At the r2SCAN level, Cu5Zn4 (#139) shows a reflectance (450 nm) of 55 %, a reflectance (550 nm) of 57 %, a reflectance (633 nm) of 89 % and a reflectance (650 nm) of 91 %.

At the r2SCAN level, BaTa2As2 (I4/mmm) shows a reflectance (450 nm) of 38 %, a reflectance (550 nm) of 33 %, a reflectance (633 nm) of 39 % and a reflectance (650 nm) of 39 %.

According to r2SCAN, LaRuSi2 (#11) has a reflectance (450 nm) of 44 %, a reflectance (550 nm) of 44 %, a reflectance (633 nm) of 45 % and a reflectance (650 nm) of 45 %.

According to r2SCAN, Pd3Y3Zn (#63) has a reflectance (450 nm) of 39 %, a reflectance (550 nm) of 57 %, a reflectance (633 nm) of 60 % and a reflectance (650 nm) of 61 %.

At the r2SCAN level, ordered BaTa0.5Nb0.5O3 (#225) shows a reflectance (450 nm) of 4 %, a reflectance (550 nm) of 3 %, a reflectance (633 nm) of 40 % and a reflectance (650 nm) of 49 %.

According to r2SCAN, ZrCu (Pnma) has a reflectance (450 nm) of 45 %, a reflectance (550 nm) of 54 %, a reflectance (633 nm) of 56 % and a reflectance (650 nm) of 56 %.

According to r2SCAN, AgSn4Sr2Zn3 (#115) has a reflectance (450 nm) of 56 %, a reflectance (550 nm) of 51 %, a reflectance (633 nm) of 51 % and a reflectance (650 nm) of 50 %.

At the r2SCAN level, La2Pt8Sb (Amm2) shows a reflectance (450 nm) of 51 %, a reflectance (550 nm) of 55 %, a reflectance (633 nm) of 59 % and a reflectance (650 nm) of 60 %.

At the r2SCAN level, Nb2SiV3 (#194) shows a reflectance (450 nm) of 58 %, a reflectance (550 nm) of 58 %, a reflectance (633 nm) of 63 % and a reflectance (650 nm) of 63 %.

According to r2SCAN, MgMn2Zr3 (#123) has a reflectance (450 nm) of 54 %, a reflectance (550 nm) of 56 %, a reflectance (633 nm) of 58 % and a reflectance (650 nm) of 59 %.

At the r2SCAN level, Al6Au12Cu (#148) shows a reflectance (450 nm) of 68 %, a reflectance (550 nm) of 71 %, a reflectance (633 nm) of 72 % and a reflectance (650 nm) of 72 %.

According to r2SCAN, As3Ca2Pd3 (#71) has a reflectance (450 nm) of 42 %, a reflectance (550 nm) of 43 %, a reflectance (633 nm) of 45 % and a reflectance (650 nm) of 45 %.